H-terminated Si(100)-(2×1) (one H per dimer atom) after addition of 2.5 HCl per nm², recoil ejection of SiHCl from the surface, single trajectory, recoil energy 7.115 eV, whole SiHCl group kicked along the outward surface normal, 2 Si–Si bonds to the surface, group's Si atom 3.12 Å below the topmost atom, 1.18 nm² cell, 0 K by r2SCAN molecular dynamics -> magnetic moment enclosed by the atom-centred spheres of the SiHCl at a simulation time of 12.81 fs 0.00 μ_B, magnetic moment enclosed by the atom-centred spheres of the SiHCl at a simulation time of 25.02 fs 0.00 μ_B, magnetic moment enclosed by the atom-centred spheres of the SiHCl at a simulation time of 40.3 fs 0.00 μ_B, magnetic moment enclosed by the atom-centred spheres of the SiHCl at a simulation time of 60.1 fs 0.00 μ_B, magnetic moment enclosed by the atom-centred spheres of the SiHCl at a simulation time of 97.5 fs 0.01 μ_B, magnetic moment enclosed by the atom-centred spheres of the SiHCl at a simulation time of 143.7 fs 0.00 μ_B